First-principles data

DFT (r2SCAN) gives HgZnPb2As4 in I-4 a volume per atom of 28.3 Å³ per atom.

N12 gives VGeP in P4/nmm (on the lattice of TaGeP) a density of electronic states g(E) within roughly 0.2 eV on either side of the Fermi level of 0.356 states/eV per atom.